Simulation summary

| formula | theory | remark | density [g/cm^3] |
|---|---|---|---|
| a-Co0.63Zr0.14Y0.12Fe0.11 | r2SCAN meta-GGA | a learned potential made the glass | 7.48 |